DFT results

Within r2SCAN-D4//ωB97X-D3(BJ), the gas-phase dissociative electron attachment e⁻ + RhCp(cod) → Rh(cod)⁻ + Cp (cod: 1,5-cyclooctadiene) (remark: not checked against measurements; a ground state's spin is unsure) is found to have a reaction threshold energy from thermochemistry at 0 K of 3.79 eV. Within RPBE//rev-vdW-DF2, the reaction CHCHCHCHCH* → CHCHCHCCH* + H* on Si-terminated hexagonal MoSi2(10-11) is found to have an activation energy from the adsorbed reactant of 1.04 eV.